We ran r2SCAN with HSE06's shift on amorphous Ge17Se83 (remark: a learned potential made the glass) and found that its refractive index n at λ = 1550 nm is 2.470.

We ran r2SCAN with HSE06's shift on glassy Ge39Sb19Te22Se20 (at.%) (remark: a learned potential made the glass) and found that its refractive index n at λ = 1550 nm is 4.595.

When glassy Sb42Te25Se33 (at.%) is calculated with r2SCAN with HSE06's shift (remark: a learned potential made the glass), the refractive index n at λ = 1550 nm is 4.057.

We ran r2SCAN with HSE06's shift on glassy Sb44Te56 (at.%) (remark: a learned potential made the glass) and found that its refractive index n at λ = 1550 nm is 5.366.

We ran r2SCAN with HSE06's shift on glassy Ge40Se40S20 (remark: a learned potential made the glass) and found that its refractive index n at λ = 1550 nm is 2.692.

We ran r2SCAN with HSE06's shift on amorphous As43S40Se17 (remark: a learned potential made the glass) and found that its refractive index n at λ = 1550 nm is 2.662.

When glassy Ge24As8Se68 (at.%) is calculated with r2SCAN with HSE06's shift (remark: a learned potential made the glass), the refractive index n at λ = 1550 nm is 2.465.

When glassy Sn14Ge36Te19S31 (at.%) is calculated with r2SCAN with HSE06's shift (remark: a learned potential made the glass), the refractive index n at λ = 1550 nm is 4.146.

We ran r2SCAN with HSE06's shift on glassy As36Se57S7 (at.%) (remark: a learned potential made the glass) and found that its refractive index n at λ = 1550 nm is 2.775.

When glassy In15Ge46Te39 (at.%) is calculated with r2SCAN with HSE06's shift (remark: a learned potential made the glass), the refractive index n at λ = 1550 nm is 4.702.

We ran r2SCAN with HSE06's shift on amorphous Ge33Te61Se6 (remark: a learned potential made the glass) and found that its refractive index n at λ = 1550 nm is 4.332.

We ran r2SCAN with HSE06's shift on amorphous As41Te26Se20S13 (remark: a learned potential made the glass) and found that its refractive index n at λ = 1550 nm is 3.486.

We ran r2SCAN with HSE06's shift on amorphous As23Ge11Si7Se59 (remark: a learned potential made the glass) and found that its refractive index n at λ = 1550 nm is 2.586.

We ran r2SCAN with HSE06's shift on glassy Sb22Te49Se29 (at.%) (remark: a learned potential made the glass) and found that its refractive index n at λ = 1550 nm is 4.428.

When glassy Sb5Te64S31 (at.%) is calculated with r2SCAN with HSE06's shift (remark: a learned potential made the glass), the refractive index n at λ = 1550 nm is 4.379.

When amorphous Ge27Sn13Se40S20 is calculated with r2SCAN with HSE06's shift (remark: a learned potential made the glass), the refractive index n at λ = 1550 nm is 2.776.

We ran r2SCAN with HSE06's shift on amorphous Ge15Sb14Te71 (remark: a learned potential made the glass) and found that its refractive index n at λ = 1550 nm is 4.734.

When glassy Ge38As25Se37 (at.%) is calculated with r2SCAN with HSE06's shift (remark: a learned potential made the glass), the refractive index n at λ = 1550 nm is 3.582.

We ran r2SCAN with HSE06's shift on glassy S40Se40Ge20 (remark: a learned potential made the glass) and found that its refractive index n at λ = 1550 nm is 2.218.

We ran r2SCAN with HSE06's shift on glassy Ge22Te9Se42S27 (at.%) (remark: a learned potential made the glass) and found that its refractive index n at λ = 1550 nm is 2.428.

We ran r2SCAN with HSE06's shift on glassy Ge29As25Se46 (at.%) (remark: a learned potential made the glass) and found that its refractive index n at λ = 1550 nm is 2.995.

When glassy Ge22Sb23Te55 (at.%) is calculated with r2SCAN with HSE06's shift (remark: a learned potential made the glass), the refractive index n at λ = 1550 nm is 4.938.

When amorphous In20Ge8Te72 is calculated with r2SCAN with HSE06's shift (remark: a learned potential made the glass), the refractive index n at λ = 1550 nm is 4.004.

When glassy In12Ge11Te77 (at.%) is calculated with r2SCAN with HSE06's shift (remark: a learned potential made the glass), the refractive index n at λ = 1550 nm is 4.535.